{"formula": "clean ruthenium (0001) surface", "case": "HfCl4 adsorbed on a full inhibitor layer of ethanol (bound by EtOH → C2H5O* + ½ H2; 5.7 per nm²), less one molecule per cell,, A = 1.57 nm², P = 10 Pa", "xc": "transition-state theory on rev-vdW-DF2//r²SCAN+rVV10", "remark": "not checked against measurements; the inhibitors move aside, over an unknown barrier; with estimated vibrations", "log10 of the fractional coverage of physisorbed or chemisorbed intact molecules in equilibrium with the gas at 250 °C, not counting reactions": 0.0}
{"formula": "TiN (100), bare", "case": "bis(cyclopentadienyl)ruthenium adsorbed on a full inhibitor layer of 3-hexyne (bound by hexyne → C6H9* + ½ H2; 2.8 per nm²), less one molecule per cell,, A = 1.78 nm², P = 10 Pa", "xc": "transition-state theory on r²SCAN+rVV10", "remark": "not checked against measurements; with estimated vibrations", "log10 of the fractional coverage of physisorbed or chemisorbed intact molecules in equilibrium with the gas at 250 °C, not counting reactions": -4.2}
{"formula": "F-terminated amorphous SiO2 (4.1 F nm⁻²)", "case": "Mo(CO)6 adsorbed, A = 1.45 nm², P = 10 Pa", "xc": "transition-state theory on r²SCAN+rVV10", "remark": "not checked against measurements; one patch of a glass that a learned potential made; the slab has a lower form", "log10 of the fractional coverage of physisorbed or chemisorbed intact molecules in equilibrium with the gas at 250 °C, not counting reactions": -7.8}
{"formula": "clean tungsten (110) surface", "case": "imidazole adsorbed, A = 1.13 nm², P = 10 Pa", "xc": "transition-state theory on r²SCAN+rVV10", "log10 of the fractional coverage of physisorbed or chemisorbed intact molecules in equilibrium with the gas at 250 °C, not counting reactions": 0.0}
{"formula": "clean molybdenum (110) surface", "case": "tricarbonyl(trimethylenemethane)ruthenium adsorbed on a full inhibitor layer of butanethiol (bound by BuSH → C4H9S* + ½ H2; 5.9 per nm²), less one molecule per cell,, A = 1.54 nm², P = 10 Pa", "xc": "transition-state theory on optB88-vdW//r²SCAN+rVV10", "remark": "not checked against measurements; with estimated vibrations", "log10 of the fractional coverage of physisorbed or chemisorbed intact molecules in equilibrium with the gas at 250 °C, not counting reactions": -9.1}
{"formula": "hydroxylated m-ZrO2(-111) with 4.5 bridging OH/nm²", "case": "H2 adsorbed on a full inhibitor layer of 3-hexyne (bound by hexyne + H* → C6H11*; 3.0 per nm²), A = 1.33 nm², P = 10 Pa", "xc": "transition-state theory on HSE06-D3(BJ)//r²SCAN+rVV10", "remark": "r2SCAN+rVV10 missed its lab check on layers' densities and losses", "log10 of the fractional coverage of physisorbed or chemisorbed intact molecules in equilibrium with the gas at 250 °C, not counting reactions": -9.6}
{"formula": "clean copper (111) surface", "case": "hydridodimethylaluminium adsorbed, A = 0.88 nm², P = 10 Pa", "xc": "transition-state theory on rev-vdW-DF2//r²SCAN+rVV10", "remark": "this method missed its lab check on desorption", "log10 of the fractional coverage of physisorbed or chemisorbed intact molecules in equilibrium with the gas at 250 °C, not counting reactions": -0.2}
{"formula": "amorphous HfO2 with 6.7 OH/nm²", "case": "H2 adsorbed on a full inhibitor layer of butanethiol (bound by BuSH + OH* → C4H9S* + H2O; 3.3 per nm²), A = 1.19 nm², P = 10 Pa", "xc": "transition-state theory on HSE06-D3(BJ)//r²SCAN+rVV10", "remark": "r2SCAN+rVV10 missed its lab check on layers' densities and losses; one patch of a glass that a learned potential made", "log10 of the fractional coverage of physisorbed or chemisorbed intact molecules in equilibrium with the gas at 250 °C, not counting reactions": -8.2}
{"formula": "amorphous Al2O3 with 7.2 OH per nm²", "case": "dichlorodimethylsilane adsorbed, 1.11 nm² cell, gas at 10 Pa", "xc": "transition-state theory on ωB97M-V//r²SCAN+rVV10", "remark": "not checked against measurements; one patch of a glass that a learned potential made; the slab has a lower form", "log10 of the fractional coverage of physisorbed or chemisorbed intact molecules in equilibrium with the gas at 250 °C, not counting reactions": -5.4}
{"formula": "amorphous Si3N4 with surface densities of 4.3 NH2 and 4.3 NH per nm²", "case": "methoxo(methyl)bis(methylcyclopentadienyl)hafnium adsorbed on a full inhibitor layer of acetic acid (bound by AcOH + NH2* → C2H3O2* + NH3; 4.3 per nm²), A = 1.16 nm², P = 10 Pa", "xc": "transition-state theory on HSE06-D3(BJ)//r²SCAN+rVV10", "remark": "not checked against measurements; one patch of a glass that a learned potential made; the slab has a lower form; with estimated vibrations", "log10 of the fractional coverage of physisorbed or chemisorbed intact molecules in equilibrium with the gas at 250 °C, not counting reactions": -7.4}